First-principles data

Within DFT-r2SCAN, an In atom (neighbours O at 2.09, 2.10, 2.11, 2.12 and 2.15 Å; nearest metal Zn at 2.97 Å; 4.78 Å from the defect) at an O vacancy (charge +1; the missing O was bonded to 1 In and 2 Zn; nearest metals In at 1.9 Å, Zn at 2.4 Å, Zn at 2.7 Å, Ga at 3.2 Å and Ga at 3.4 Å) in amorphous InGaZnO4 of low density (4.75 g/cm³) (remark: not checked against measurements; a learned potential made the glass; this method's Ga and In couplings were 30 to 70% too small in two measured radicals; the isotropic part lacks core polarization; this form is never the stable one in HSE06) is found to have an A_iso(¹¹⁵In) of 171 MHz, an A_min(¹¹⁵In) (hyperfine principal value of smallest magnitude) of 170 MHz, a principal ¹¹⁵In hyperfine coupling constant of intermediate magnitude of 171 MHz and a largest-magnitude principal value of the ¹¹⁵In hyperfine tensor of 173 MHz.
An In atom (neighbours O at 2.09, 2.10, 2.13, 2.15 and 2.32 Å; nearest metal Zn at 2.90 Å; 4.39 Å from the defect) at interstitial H (charge 0; as H on metal; nearest metals Zn at 1.7 Å, Zn at 2.2 Å, Zn at 2.6 Å, In at 2.6 Å and Zn at 2.6 Å) in indium zinc oxide (amorphous, 1 In per 5 Zn) was studied in HSE06 on r2SCAN geometries (remark: a learned potential made the glass; this method's Ga and In couplings were 30 to 70% too small in two measured radicals; the isotropic part lacks core polarization; this form is never the stable one in HSE06), where its A_iso(¹¹⁵In) equals 55.3 MHz, its A_min(¹¹⁵In) (hyperfine principal value of smallest magnitude) equals 50.7 MHz, its principal ¹¹⁵In hyperfine coupling constant of intermediate magnitude equals 50.8 MHz and its largest-magnitude principal value of the ¹¹⁵In hyperfine tensor equals 64.4 MHz.
Within HSE06 on r2SCAN geometries, an In atom (neighbours O at 2.07, 2.07, 2.09 and 2.13 Å; H at 2.28 Å; nearest metal Zn at 3.22 Å; 2.28 Å from the defect) at interstitial H (charge 0; as H on metal; nearest metals Zn at 1.7 Å, In at 2.3 Å, In at 2.5 Å, In at 3.1 Å and Zn at 3.2 Å) in amorphous In-Ga-Zn-O (In:Ga:Zn = 5:1:6) (remark: a learned potential made the glass; the structure isn't a minimum in HSE06; this method's Ga and In couplings were 30 to 70% too small in two measured radicals; the isotropic part lacks core polarization; this form is never the stable one in HSE06) is found to have an A_iso(¹¹⁵In) of -192 MHz, an A_min(¹¹⁵In) (hyperfine principal value of smallest magnitude) of -182 MHz, a principal ¹¹⁵In hyperfine coupling constant of intermediate magnitude of -196 MHz and a largest-magnitude principal value of the ¹¹⁵In hyperfine tensor of -199 MHz.
Within DFT-r2SCAN, an In atom (neighbours O at 2.08, 2.14, 2.14, 2.16 and 2.19 Å; nearest metal Zn at 3.17 Å; 5.1 Å from the defect) at an O vacancy (charge +1; the missing O was bonded to 1 In, 1 Ga and 2 Zn; nearest metals Ga at 1.9 Å, Zn at 2.0 Å, Zn at 2.3 Å, In at 2.8 Å and Ga at 3.5 Å) in amorphous In-Ga-Zn-O (In:Ga:Zn = 1:3:6) (remark: not checked against measurements; a learned potential made the glass; this method's Ga and In couplings were 30 to 70% too small in two measured radicals; the isotropic part lacks core polarization; this form is never the stable one in HSE06) is found to have an A_iso(¹¹⁵In) of 92.4 MHz, an A_min(¹¹⁵In) (hyperfine principal value of smallest magnitude) of 90.3 MHz, a principal ¹¹⁵In hyperfine coupling constant of intermediate magnitude of 90.4 MHz and a largest-magnitude principal value of the ¹¹⁵In hyperfine tensor of 96.3 MHz.
Within DFT-r2SCAN, an In atom (neighbours O at 2.11, 2.12, 2.15 and 2.16 Å; nearest metal Zn at 3.28 Å; 2.1 Å from the defect) with the most spin in its sphere at an O vacancy holding one H (charge 0; as H on metal; the missing O was bonded to 3 In; nearest metals In at 2.0 Å, In at 2.1 Å, In at 2.1 Å, Ga at 3.5 Å and In at 3.8 Å) in amorphous In-Ga-Zn-O (In:Ga:Zn = 3:1:1) (remark: not checked against measurements; a learned potential made the glass; it may ionize in a larger cell; this method's Ga and In couplings were 30 to 70% too small in two measured radicals; the isotropic part lacks core polarization; this form is never the stable one in HSE06) is found to have an A_iso(¹¹⁵In) of 4511 MHz, an A_min(¹¹⁵In) (hyperfine principal value of smallest magnitude) of 4441 MHz, a principal ¹¹⁵In hyperfine coupling constant of intermediate magnitude of 4445 MHz and a largest-magnitude principal value of the ¹¹⁵In hyperfine tensor of 4648 MHz.
An In atom (neighbours O at 2.08, 2.09, 2.15 and 2.17 Å; nearest metal Zn at 3.35 Å; 2.25 Å from the defect) at an O vacancy (charge +1; the missing O was bonded to 2 In and 2 Zn; nearest metals Zn at 1.7 Å, In at 2.3 Å, In at 2.8 Å, Zn at 3.1 Å and Ga at 3.1 Å) in amorphous In-Ga-Zn-O (In:Ga:Zn = 1:1:2) was studied in DFT-r2SCAN (remark: not checked against measurements; a learned potential made the glass; it may ionize in a larger cell; this method's Ga and In couplings were 30 to 70% too small in two measured radicals; the isotropic part lacks core polarization; this form is never the stable one in HSE06), where its A_iso(¹¹⁵In) equals 151 MHz, its A_min(¹¹⁵In) (hyperfine principal value of smallest magnitude) equals 149 MHz, its principal ¹¹⁵In hyperfine coupling constant of intermediate magnitude equals 150 MHz and its largest-magnitude principal value of the ¹¹⁵In hyperfine tensor equals 155 MHz.
Within HSE06 on r2SCAN geometries, the metal with the most spin at an O vacancy (charge +1) in amorphous In-Ga-Zn-O (In:Ga:Zn = 1:2:1) (remark: not checked against measurements; a learned potential made the glass; this method's Ga and In couplings were 30 to 70% too small in two measured radicals; the isotropic part lacks core polarization; such forms are almost never the stable ones; some sites may ionize in a larger cell) is found to have an isotropic ¹¹⁵In hyperfine coupling (mean over 8 sites where that is In) of 4842 MHz, a Fermi-contact term of the ¹¹⁵In hyperfine interaction (lowest value among 8 sites where that atom is In) of 1623 MHz, a maximum isotropic ¹¹⁵In hyperfine coupling constant among 8 sites where that atom is In of 7539 MHz and a scatter (1σ) of the isotropic ¹¹⁵In hyperfine coupling (over 8 sites where that is In) of 1892 MHz.
Within LAK on r2SCAN geometries, an In atom (neighbours O at 2.07, 2.12, 2.16, 2.27 and 2.30 Å; H at 2.06 Å; nearest metal Zn at 3.00 Å; 2.06 Å from the defect) at interstitial H (charge 0; as H on metal; nearest metals Zn at 1.7 Å, In at 2.1 Å, In at 2.5 Å, Zn at 2.9 Å and Zn at 3.0 Å) in amorphous In-Zn oxide (In:Zn = 1:2) (remark: a learned potential made the glass; the structure isn't a minimum in HSE06; the isotropic part lacks core polarization; this form is never the stable one in HSE06) is found to have an A_iso(¹¹⁵In) of -124 MHz, an A_min(¹¹⁵In) (hyperfine principal value of smallest magnitude) of -106 MHz, a principal ¹¹⁵In hyperfine coupling constant of intermediate magnitude of -133 MHz and a largest-magnitude principal value of the ¹¹⁵In hyperfine tensor of -134 MHz.